Task: estimate the SCAN result for C15 LaRu2 in Fd-3m.
Answer: spin moment of La 0.02 μB and spin moment of Ru 0.17 μB

Q: What does vdW-DF3-opt2 give for La₅Ge₃ in P6₃/mcm?
A: The spin moment of La is 0.00 μB.